## amorphous Ga-Zn-O with Ga:Zn = 1:5, O atom (bonded to 1 Ga and 2 Zn; 3.17 Å from the defect) at an O vacancy holding two H (charge +2; as one H on metal and a hydroxyl; the missing O was bonded to 1 Ga and 3 Zn; nearest metals Ga at 1.8 Å, Zn at 1.9 Å, Zn at 2.5 Å, Ga at 3.2 Å and Zn at 3.2 Å)
LAK on r2SCAN geometries results
remark: such values missed their lab check; a learned potential made the glass
C_Q(¹⁷O): 3.49 MHz